Simulation summary

| Compound | Case | Theory | Remark | Adsorption energy (negative if bound) [eV] |
|---|---|---|---|---|
| tricarbonyl(2,3-dimethylbutadiene)ruthenium adsorbed on hydroxylated anatase TiO2(001), with 4.7 terminal OH per nm² | molecular adsorbate, areal density 0.78 nm⁻² | RPBE-D3//r2SCAN+rVV10 | not checked against measurements; the real surface's reconstruction is left out | -0.76 |
| GaMe2(OiPr) adsorbed on α-cristobalite SiO2(101) with 4.9 single silanols per nm² | molecular adsorbate, areal density 0.61 nm⁻² | RPBE-D3//r2SCAN+rVV10 | the same calculation in r2SCAN+rVV10 missed its lab check; counts from the monomer, though the vapour can be largely dimers | -1.13 |